BaSnO3 [R-3], neutral O vacancy, 40-atom cell by DD-RSH-CAM → calculated widest DOS gap near the Fermi level E$_{F}$ 3.984 eV, calculated electronic gap between occupied and empty levels 3.984 eV; vs observed: undoped BaSnO3 (perovskite, Pm-3m): band gap 3.1 eV
Ti$_{3}$Al [Pmmn, orthorhombic] by PET-OMat-S (machine-learned potential) → ΔH$_{f}$ -0.27 eV atom⁻¹; vs observed: Ti3Al (P63/mmc): formation enthalpy -100.4 kJ/mol, or -0.2602 eV/atom (300 K)
Ti2PtAgAl2 [P-6m2] by PET-OMat-S (machine-learned potential) → Voigt–Reuss–Hill shear modulus 50.59 GPa, VRH Young's modulus 134.2 GPa, stiffness matrix element C11 246.6 GPa, stiffness matrix element C12 100.9 GPa, stiffness matrix element C13 83.41 GPa, stiffness matrix element C33 161.0 GPa
La$_{3}$BiO$_{6}$ [R$\bar{3}$, rhombohedral], substitutional bromine impurity at the oxygen site (BrO) (site 2 of 2), site fraction 1/24 by BEEF-vdW → total spin magnetic moment of the cell 1 μB, maximum local spin moment 0.284 μB
ordered W$_{0.75}$Mo$_{0.25}$N [Pmn2$_{1}$, orthorhombic], (010) facet, d$_{slab}$ = 11.4 Å by HSE06 (remark: doubtful: it includes the strain energy of another functional's geometry) → E$_{surf}$ 1.75 J/m^2
Ge$_{8}$SiC [Imm2, orthorhombic], substitutional arsenic impurity at the silicon site (AsSi), site fraction 1/5 by PBEsol → energy of substitution 0.23 eV
La$_{8}$As$_{5}$S$_{3}$ [R$\bar{3}$m, rhombohedral] by r2SCAN-L → V/N 27.9 Å3/atom
Au$_{4}$GeSb$_{3}$ [Pm$\bar{3}$m, cubic], substitutional nickel impurity at the gold site (NiAu) (next to 6 Sb), site fraction 1/16 by PBEsol (remark: doubtful) → energy of substitution -0.16 eV
AgCuIn$_{2}$Bi$_{2}$ [F222, orthorhombic], neutral silver vacancy defect (VAg), relative to the pure elements, supercell of 36 atoms by BEEF-vdW (remark: doubtful: it includes the strain energy of another functional's geometry) → E$_{form}$ -0.16 eV
Pd$_{6}$Ag$_{5}$Bi [Cmmm, orthorhombic], (010) facet, d$_{slab}$ = 6.2 Å by PBEsol → E$_{surf}$ 1.44 J/m^2
PdPt$_{3}$Si$_{8}$ [C2/m, monoclinic] by PBEsol → PtSi$_{2}$–PdSi$_{2}$ mixing energy (Pnnm endmembers as reference) -0.257 meV/atom
TiCoAl [I4mm, tetragonal], (100) facet, d$_{slab}$ = 7.0 Å by LDA (remark: doubtful: it includes the strain energy of another functional's geometry) → E$_{surf}$ 2.66 J/m^2
Ba$_{2}$Pd$_{3}$Ga$_{4}$Sn [C222, orthorhombic], substitutional strontium impurity at the barium site (SrBa), site fraction 1/6 by HSE06 (remark: doubtful: it includes the strain energy of another functional's geometry) → energy of substitution -0.19 eV
AuAlS2 [C2/c], (001) surface, 14.6 Å film by r2SCAN → E$_{surf}$ 0.36 J/m^2
Ta$_{2}$NbCN$_{2}$ [Cm, monoclinic], substitutional tungsten impurity at the tantalum site (WTa) (site 2 of 4), site fraction 1/12 by PBEsol → energy of substitution 0.47 eV
C$_{2}$CrNb$_{2}$W [P4mm] by PET-OMat-S (machine-learned potential) → ΔH$_{f}$ -0.34 eV atom⁻¹
Ni [Fm$\bar{3}$m, cubic], (111) facet, d$_{slab}$ = 6.0 Å by PBEsol → mean nearest-neighbour distance 2.425 Å, slab thickness between the outermost nuclei 3.942 Å, minimum distance between any two atoms 2.425 Å
Ca5Mg4Y [P4/mmm] by HSE06 → average DOS within approximately ±0.4 eV of the Fermi level 0.871 states/eV per atom
MgMoO$_{4}$ [Cmcm, orthorhombic] by HSE06 → unit cell dimension a 5.728 Å, b-axis lattice constant 8.665 Å, c 6.421 Å
MoRu3Si2 [P4/mmm], Pt substituting for Ru (13-fold site), 1 in 12 by HSE12s → average DOS within approximately ±0.4 eV of the Fermi level 0.240 states/eV per atom
C11b Cr2Al [I4/mmm], Nb substituting for Al, 1 in 9 by MACE-MPA-0 (machine-learned potential) → energy of substitution 0.43 eV
Li$_{6}$UO$_{6}$ [R$\bar{3}$m, rhombohedral], substitutional fluorine impurity at the oxygen site (FO), site fraction 1/24 by HSE06 → calculated electronic gap between occupied and empty levels 1.903 eV, total spin magnetic moment of the cell 1 μB, maximum local spin moment 1.077 μB
BiNbO$_{4}$ [Cmc2$_{1}$, orthorhombic], (110) facet, d$_{slab}$ = 3.8 Å by MS2 → conduction band minimum below the vacuum level 3.85 eV
Zr$_{2}$PdNiCu$_{2}$Ga$_{2}$ [P$\bar{4}$m2, tetragonal], substitutional zinc impurity at the gallium site (ZnGa), site fraction 1/8 by r2SCAN → average DOS within approximately ±0.4 eV of the Fermi level 0.433 states/eV per atom